Simulation summary

Crystal & System & Theory & Elastic strain energy [meV/atom] & Mean normal membrane stress (tension positive) [N/m] \\
\hline
InSe & sheet, +4.8% biaxial strain in its plane & SevenNet-0 (machine-learned potential) & 29.90 & 2.573 \\